With r2SCAN, we obtain for LiRhSb (P4/nmm, #129) a formation energy per atom of -0.62 eV atom⁻¹.

Calculations on LiAl2 (Fd-3m, #227) with r2SCAN yield a formation energy per atom of -0.04 eV atom⁻¹.

Calculations on MgZnWN3 (Cc, #9) with r2SCAN yield a formation energy per atom of -0.55 eV atom⁻¹.

With PBE, we obtain for Li2BeB (P-3m1, #164) a formation energy per atom of 0.10 eV atom⁻¹.

With r2SCAN, we obtain for Pt4Ag4Cd (I4/mmm, #139) a formation energy per atom of -0.08 eV atom⁻¹.

With r2SCAN, we obtain for MgAg6Sn (P-6m2, #187) a formation energy per atom of -0.04 eV atom⁻¹.

With r2SCAN+rVV10, we obtain for Tl2(C3H6)(B12H12) (R3, #146) a formation energy per atom of -0.17 eV atom⁻¹.

With r2SCAN+rVV10, we obtain for CsTlO (P3m1, #156) a formation energy per atom of -1.04 eV atom⁻¹.

With LDA, we obtain for LuCo (Pm-3m, #221) a formation energy per atom of -0.28 eV atom⁻¹.

Calculations on Ge2TeI2 (R-3m, #166) with rev-vdW-DF2 yield a formation energy per atom of -0.23 eV atom⁻¹.

In the lab, DyH2 (Fm-3m) shows a formation enthalpy of -52.7 kcal/mol (from dissociation pressures). With r2SCAN, we obtain for DyH2 (Fm-3m) a formation energy per atom of -0.80 eV atom⁻¹.

With r2SCAN, we obtain for Li2Mg2HfTeSe4 (C2/m, #12) a formation energy per atom of -1.35 eV atom⁻¹.

As measured, YAlO3 (perovskite, Pnma) has a formation enthalpy of -1813.4 kJ/mol, or -3.7589 eV/atom (298 K). With r2SCAN+rVV10, we obtain for YAlO3 (R-3c) a formation energy per atom of -3.69 eV atom⁻¹.

Calculations on Li5Ba (P6/mmm, #191) with PBEsol yield a formation energy per atom of 0.02 eV atom⁻¹.

Calculations on Rb4Sb2O5 (C2/m) with r2SCAN yield a formation energy per atom of -1.63 eV atom⁻¹.

Calculations on YTl2 (P6/mmm, #191) with r2SCAN yield a formation energy per atom of -0.23 eV atom⁻¹.

Calculations on AgNbO3 (Pnma, #62) with r2SCAN yield a formation energy per atom of -2.08 eV atom⁻¹.

Calculations on Cs6Ge3Br2Cl10 (Cm, #8) with r2SCAN+rVV10 yield a formation energy per atom of -1.73 eV atom⁻¹.

With r2SCAN, we obtain for MgHgPb (F-43m) a formation energy per atom of 0.05 eV atom⁻¹.

With r2SCAN+rVV10, we obtain for PrRhTl4Pb (P4/mmm, #123) a formation energy per atom of -0.28 eV atom⁻¹.

With r2SCAN, we obtain for Cs4PbSF4 (Cm, #8) a formation energy per atom of -2.37 eV atom⁻¹.

With r2SCAN, we obtain for La2Hg2Cd12Zn3 (C2/m, #12) a formation energy per atom of -0.22 eV atom⁻¹.

With r2SCAN, we obtain for CuBe2BS4 (Pmc2_1, #26) a formation energy per atom of -0.83 eV atom⁻¹.

Experimentally, MgWO4 (P2/c) has a formation enthalpy of -345.2 kcal/mol (298 K). With r2SCAN, we obtain for MgWO4 (C2/m) a formation energy per atom of -2.62 eV atom⁻¹.